DFT results

- isolated system of one neutral beryllium atom and one neutral phosphorus atom, lowest electronic state obtained, classical binary collision, repulsive part of the potential only, energy in the centre-of-mass frame: scalar-relativistic r²SCAN (remark: not checked against measurements) σ_m at 100 eV 1.62 Å², σ_m at 300 eV 0.773 Å², σ_m at 1000 eV 0.300 Å², σ_m at 3000 eV 0.0970 Å²